Relaxed structures from a DFT study of the aqueous cleavage of the Si-C bond of Si(OH)F2-CH3 (a cluster model of a low-k organosilicate) by OH⁻ with N(CH3)4⁺; 3 further explicit waters, its parts already together

They can include metastable forms and fragments. Learned potentials proposed many of the starting structures.

The reactants' complex (5 C, 2 F, 23 H, 1 N, 5 O and 1 Si atoms, singlet), relaxed in B3LYP-D4 in a continuum of water:
37
pbc="F F F"
O -0.246 -2.099 -0.472
Si -0.982 -1.702 -1.807
F -0.033 -0.745 -2.731
F -1.159 -2.997 -2.786
C -2.624 -0.88 -1.667
O 0.352 -4.636 0.206
C -0.499 2.486 -1.179
N 0.383 2.357 0.026
C 0.374 3.644 0.793
C -0.123 1.25 0.902
C 1.782 2.045 -0.413
O -1.262 -1.769 1.961
O 1.403 -1.546 2.864
O 2.271 -1.543 0.179
H 0.124 -3.706 -0.061
H -3.037 -0.637 -2.659
H -3.337 -1.538 -1.145
H -2.534 0.053 -1.089
H 0.777 -4.541 1.071
H -0.459 1.548 -1.742
H -1.523 2.687 -0.843
H -0.128 3.315 -1.794
H 0.75 4.441 0.141
H -0.656 3.858 1.103
H 1.02 3.53 1.671
H 0.533 1.17 1.776
H -1.146 1.489 1.211
H -0.105 0.315 0.333
H 1.769 1.101 -0.968
H 2.136 2.863 -1.053
H 2.414 1.953 0.478
H -0.937 -1.9 1.024
H -1.679 -2.609 2.202
H 0.444 -1.633 2.664
H 1.814 -1.543 1.971
H 1.341 -1.746 -0.129
H 2.783 -2.335 -0.041

The products' complex (5 C, 2 F, 23 H, 1 N, 5 O and 1 Si atoms, singlet), relaxed in B3LYP-D4 in a continuum of water:
37
pbc="F F F"
O -2.613 -0.235 1.402
Si -3.188 0.646 0.085
F -2.278 2.04 0.599
F -4.056 -0.716 -0.424
C 0.711 1.085 -3.266
O -2.317 0.602 -1.361
C 2.212 -1.101 0.077
N 1.841 -0.108 1.137
C 1.178 -0.818 2.279
C 0.892 0.9 0.562
C 3.075 0.587 1.626
O -1.09 -1.79 -1.96
O -1.561 -2.738 0.655
O -4.619 1.51 0.195
H -1.998 0.264 1.958
H 1.471 1.548 -3.912
H -0.099 0.674 -3.885
H 0.301 1.842 -2.581
H -1.658 1.307 -1.436
H 2.904 -1.832 0.512
H 1.297 -1.597 -0.268
H 2.69 -0.565 -0.751
H 0.912 -0.076 3.041
H 0.28 -1.319 1.9
H 1.883 -1.551 2.688
H 0.011 0.371 0.186
H 0.607 1.602 1.353
H 1.396 1.426 -0.257
H 3.546 1.098 0.778
H 2.784 1.311 2.396
H 3.755 -0.165 2.045
H 1.171 0.277 -2.678
H -1.519 -0.916 -1.789
H -1.943 -1.903 1.001
H -0.16 -1.577 -2.125
H -4.49 2.423 0.488
H -1.329 -2.505 -0.271

An intermediate (5 C, 2 F, 23 H, 1 N, 5 O and 1 Si atoms, singlet), relaxed in B3LYP-D4 in a continuum of water:
37
pbc="F F F"
O 2.724 0.131 2.439
Si 1.467 0.909 1.608
F 2.254 2.456 1.906
F 0.827 -0.671 1.235
C -0.074 1.458 2.518
O 2.429 -0.734 -1.91
C -3.701 0.154 -1.797
N -2.304 0.106 -1.257
C -2.294 -0.639 0.044
C -1.805 1.503 -1.036
C -1.411 -0.592 -2.238
O 1.618 1.17 -0.058
O 4.198 -2.031 1.616
O 2.038 -2.791 0.021
H 3.355 0.761 2.819
H -0.508 2.339 2.015
H 0.184 1.773 3.542
H -0.848 0.681 2.576
H 2.348 -1.551 -1.375
H -4.337 0.669 -1.068
H -4.05 -0.874 -1.949
H -3.689 0.699 -2.748
H -2.67 -1.654 -0.136
H -1.265 -0.67 0.42
H -2.945 -0.111 0.751
H -0.779 1.45 -0.656
H -1.832 2.036 -1.993
H -2.459 1.994 -0.306
H -1.787 -1.611 -2.386
H -0.394 -0.616 -1.829
H -1.429 -0.037 -3.183
H 2.007 2.032 -0.264
H 2.14 -0.033 -1.283
H 3.686 -1.234 1.904
H 4.942 -1.678 1.105
H 2.885 -2.685 0.51
H 1.477 -2.107 0.443
